Simulation summary

Q: What does PBEsol give for GeTiY (P4/nmm) (keeping the YZrGe lattice)?
A: The D(E) averaged from about 0.2 eV below to about 0.2 eV above EF is 1.067 states/eV per atom.

Task: estimate the HSE06 result for AlMo₂Rh (Cmmm) (remark: doubtful).
Answer: D(E) averaged from about 0.2 eV below to about 0.2 eV above EF 0.452 states/eV per atom and avg. Fermi velocity vF 6.047 10⁵ m/s

Q: What does r2SCAN give for LuY₄ (I4/m) (keeping the LaY₄ lattice)?
A: The D(E) averaged from about 0.2 eV below to about 0.2 eV above EF is 1.819 states/eV per atom, the unscreened plasma energy averaged over polarisation directions is 3.545 eV, the ωp (basal plane) is 3.445 eV, the Drude ħω_p (c-axis component) is 3.737 eV, the ρ × λ (directional average) is 12.25 10⁻¹⁶ Ω m² and the ρλ figure of merit for basal-plane transport is 13.02 10⁻¹⁶ Ω m².

Task: estimate the r2SCAN+rVV10 result for Au₃Nb₄ (P6/mmm) (keeping the Nb₄Cu₃ lattice) (remark: doubtful).
Answer: D(E) averaged from about 0.2 eV below to about 0.2 eV above EF 0.698 states/eV per atom

Q: What does LDA give for NbTi (Cmmm)?
A: The D(E) averaged from about 0.2 eV below to about 0.2 eV above EF is 1.892 states/eV per atom and the avg. Fermi velocity vF is 3.939 10⁵ m/s.

Task: estimate the rev-vdW-DF2 result for Hf₃Rh₂Ta (P4/mmm).
Answer: D(E) averaged from about 0.2 eV below to about 0.2 eV above EF 0.665 states/eV per atom

Q: What does HSE06+D3(BJ) give for GeP (P-6m2)?
A: The D(E) averaged from about 0.2 eV below to about 0.2 eV above EF is 0.335 states/eV per atom and the avg. Fermi velocity vF is 12.51 10⁵ m/s.

Q: What does r2SCAN+SOC give for CaLiPdZn (R3m)?
A: The D(E) averaged from about 0.2 eV below to about 0.2 eV above EF is 0.436 states/eV per atom and the avg. Fermi velocity vF is 6.674 10⁵ m/s.

Task: estimate the PBEsol result for D022 TaAl3 (I4/mmm) (+0.75% shear strain between [100] and [001]).
Answer: D(E) averaged from about 0.2 eV below to about 0.2 eV above EF 0.169 states/eV per atom, avg. Fermi velocity vF 3.277 10⁵ m/s, E_strain 0.300 meV atom⁻¹ and σ_shear 0.824 GPa

Q: What does r2SCAN give for HfN₂Ti₂ (Immm) (under 10 GPa)?
A: The D(E) averaged from about 0.2 eV below to about 0.2 eV above EF is 0.386 states/eV per atom.

Task: estimate the rev-vdW-DF2 result for Nb₃S₅Se (R3).
Answer: D(E) averaged from about 0.2 eV below to about 0.2 eV above EF 0.619 states/eV per atom

Q: What does r2SCAN give for HfMoS₃Te (P3m1) (under 4 GPa)?
A: The D(E) averaged from about 0.2 eV below to about 0.2 eV above EF is 0.583 states/eV per atom.

Q: What does r2SCAN+SOC give for AlMo₂N₄Ti (P3m1)?
A: The D(E) averaged from about 0.2 eV below to about 0.2 eV above EF is 0.396 states/eV per atom.

Task: estimate the PBEsol result for AgAl₃Ti₄ (I4/mmm) (keeping the Sc₄AgAl₃ lattice).
Answer: D(E) averaged from about 0.2 eV below to about 0.2 eV above EF 1.251 states/eV per atom

Task: estimate the PBEsol result for AuMg₆Zn (I4/mmm).
Answer: D(E) averaged from about 0.2 eV below to about 0.2 eV above EF 0.369 states/eV per atom, isotropic shear modulus μ (Hill approximation) 16.09 GPa, aggregate Young's modulus Y (VRH) 43.38 GPa, C11 85.96 GPa, C12 15.30 GPa and C13 45.68 GPa

Task: estimate the PBEsol result for AlPt₄Ti (Cmmm).
Answer: D(E) averaged from about 0.2 eV below to about 0.2 eV above EF 0.441 states/eV per atom, isotropic shear modulus μ (Hill approximation) 69.32 GPa, aggregate Young's modulus Y (VRH) 188.8 GPa, νH 0.362, polycrystalline longitudinal sound velocity 4.473 km s⁻¹ and vt (polycrystal) 2.082 km s⁻¹